DFT results

Within MACE-MPA-0 (machine-learned potential), Ge2 Ni1 Ru1 Sm1 (I-4m2) is found to have a lowest zone-center optical phonon frequency (negative if imaginary) of 84.43 cm⁻¹.
Sc2W2BC2 (P1) (+1.6% biaxial strain in the (001) plane) was studied in HSE06 hybrid DFT, where its mean atomic volume equals 14 Å³/atom.
Within r2SCAN meta-GGA, In1 N2 Pb1 Ti4 (P-6m2) (ε_biax = -1.2% in the (0001) plane) is found to have a mean atomic volume of 15 Å³/atom.
ordered Si0.5Ge0.5O2 (I-4) (shear strain of +3.6% between the [100] and [001] directions) was studied in HSEsol, where its calculated E_g^dir equals 6.767 eV.
BaTiO3 (Amm2) (+1.8% shear strain between [001] and [010]) was studied in PBEsol+D3(BJ)-ATM, where its elastic strain energy equals 0.440 meV per atom and its shear component of the stress tensor equals 0.702 GPa.
C1 Ge1 Si1 Sn1 (I212121) (under uniaxial strain of +1% in the [010] direction) was studied in r2SCAN meta-GGA, where its mean atomic volume equals 18 Å³/atom.
Al1 Cd1 Pt2 (P4/mmm) was studied in r2SCAN meta-GGA, where its electronic density of states near the Fermi level (within about 0.2 eV) equals 0.282 states/eV per atom, its average band velocity magnitude at E_F equals 8.344 10⁵ m/s, its Voigt–Reuss–Hill shear modulus equals 52.02 GPa, its VRH-averaged elastic modulus E equals 141.8 GPa, its c11 equals 247.9 GPa and its c12 equals 122.9 GPa.
Ag1 Ba1 Sc1 Se3 (P21/m) (ε_biax = +0.8% in the (001) plane) was studied in SCAN0, where its calculated E_g equals 2.4 eV.
Within PBEsol+DMFT, Cu1 Ga1 Ni2 (P4/mmm) is found to have a largest persistent d-electron local moment in the paramagnet of 0.043 Bohr magnetons, a largest unscreened (instantaneous) d-shell local moment of 0.978 Bohr magnetons and a m*/m_band of 1.292.
Within HSE06 hybrid DFT, Cu1 Ge1 Rh2 (Fm-3m) is found to have a ΔE_f of -0.6 eV atom⁻¹.
Within SOGGA11, ordered LuSe0.8S0.2 (I4/mmm) is found to have a mean atomic volume of 22 Å³/atom.
Within rev-vdW-DF2, Be2 F3 I1 (Cm) (+1.5% [010] uniaxial strain, lateral dimensions fixed) is found to have a calculated E_g^dir of 4.563 eV.
Within DFT (PBEsol), Ga2 Hf6 Ni1 (P-62m) (-1.5% [0001] uniaxial strain, lateral dimensions fixed) (remark: doubtful) is found to have an elastic strain energy of 2.882 meV per atom.
I6 Mg1 Na1 Y1 (P312) (constrained to the NaMgBiI6 lattice) was studied in DFT (PBEsol), where its compression modulus equals 14 GPa.
Co2 Ga4 Ni1 Y1 (R-3m) (under uniaxial strain of -1.5% in the [0001] direction) was studied in DFT (PBEsol), where its electronic density of states near the Fermi level (within about 0.2 eV) equals 0.581 states/eV per atom, its elastic strain energy equals 1.483 meV per atom and its applied uniaxial stress (σ > 0 for tension) equals -2.182 GPa.
Al1 P2 Pt10 Ti1 (I4/mmm) was studied in LAK (remark: doubtful: it includes the strain energy of another functional's geometry), where its ΔE_f equals -0.7 eV atom⁻¹.